Compound	Space group	System	Theory	Remark	Result
AgAt	F-43m	-	PET-MAD-S 1.6 (machine-learned potential)	-	mean atomic volume 38.1 Å³/atom
Ni3Te2Se4 (110)	C2/m	10.8 Å film	SOGGA	-	work function φ 5.11 eV
Cs2SnCl2At2	I4/mmm	-	HSEsol	-	CBM effective mass 0.29 m_e
Mn10FeOs	P1	-	DFT-PBEsol	doubtful: the reference from which the result counts may be unsound	E_form -0.04 eV atom⁻¹
GdFe2B2	I4/mmm	(101) surface, 10.0 Å film	HSEsol	-	magnetization M 2.17 μB/atom
Ba4SbTe2Cl (100)	I4/mmm	10.3 Å film	hybrid DFT (HSE06)	-	IP 3.47 eV
La2SeF2Cl2	R-3m	point defect Se(i)[0], 28-atom cell, from the pure elements	r2SCAN+D3(BJ)	-	E_f 2.13 eV
GeSb2Te4	R3m	point defect Pd(Ge), 1 in 7	vdW-DF-cx	-	total magnetization of the cell 0.001 Bohr magnetons; maximum local spin moment 0.000 Bohr magnetons
K2Na2ThO4	C2/m	-	MACE-MPA-0 (machine-learned potential)	-	G_VRH 21.90 GPa; E_VRH 55.47 GPa; isotropic Poisson ratio (VRH) 0.267; longitudinal wave speed cL in a polycrystal 4.131 km/s; transverse sound velocity vt of the polycrystalline aggregate 2.331 km/s; elastic-constant Debye temperature TD 288.1 K
BiNbO4	P-1	point defect Pt(Nb) (site 1 of 2), 1 in 4	SevenNet-0 (machine-learned potential)	-	ΔE_sub 7.79 eV
TiSiO4	P63mc	point defect Cu(i)[0], 36-atom cell	hybrid DFT (HSE06)	-	computed HOMO-LUMO gap 1.494 eV; total magnetization of the cell 1 Bohr magnetons; maximum local spin moment 0.303 Bohr magnetons
BeAl2SiN4	I-42m	point defect Zn(Al), 1 in 16	hybrid DFT (HSE06)	doubtful: it includes the strain energy of another functional's geometry	ΔE_sub 5.30 eV
NiSiSe	-	(100)-oriented film, about 8 Å thick	MGGAC	-	computed bandgap energy 0.15 eV
Mg2VO4	Fd-3m	point defect Hf(V), 1 in 4	hybrid DFT (HSE06)	-	D(E) averaged from about 0.4 eV below to about 0.4 eV above EF 0.000 states/eV per atom; total magnetization of the cell 3 Bohr magnetons; maximum local spin moment 0.816 Bohr magnetons
Mn2CoAl	F-43m	point defect W(Co), 25% W	r2SCAN+rVV10	doubtful	computed HOMO-LUMO gap 0.000 eV
BaCaAu2	P4/mmm	(110) surface, 8.0 Å film	DFT-PBEsol	-	D(E) averaged from about 0.2 eV below to about 0.2 eV above EF 0.689 states/eV per atom
Ca3Ni6Cu2Al	C2/m	-	DFT (r2SCAN)	-	a 8.853 Å; b lattice parameter 5.111 Å; cell parameter along the c axis 8.433 Å
SbInO3	R3c	-	DFT (r2SCAN)	-	density 5.984 g/cc; average distance from each atom to its closest neighbor 2.020 Å; a 5.965 Å; cell parameter along the c axis 15.38 Å; average bond length from Sb to its 6 closest atoms 2.561 Å
BaCuCrAs2	I-4m2	point defect Cr(As)[0], 25-atom cell	r2SCAN+rVV10	-	D(E) averaged from about 0.4 eV below to about 0.4 eV above EF 0.430 states/eV per atom; spin polarisation near the Fermi level 70.86 %; total magnetization of the cell 20.33 Bohr magnetons; maximum local spin moment 3.934 Bohr magnetons
ordered MgSe0.5Te0.5 (110)	I-42d	17.5 Å film	DFT (r2SCAN)	-	E_surf 0.45 J/m2
BaZnAl3	I4mm	point defect Ge(Al) (5-fold site), 1 in 15	mTASK	-	D(E) averaged from about 0.4 eV below to about 0.4 eV above EF 0.253 states/eV per atom
ordered Ba0.5Ca0.5Te2 (100)	P4/nbm	3.4 Å film	r2SCAN+D3(BJ)-ATM	-	EA 3.64 eV
ordered ZrSb0.5P0.5 (11-20)	P63/mmc	3.8 Å film	DFT (r2SCAN)	-	D(E) averaged from about 0.2 eV below to about 0.2 eV above EF 0.477 states/eV per atom
CeSn (10-10)	P63/mmc	3.8 Å film	hybrid DFT (HSE06)	-	work function φ 3.83 eV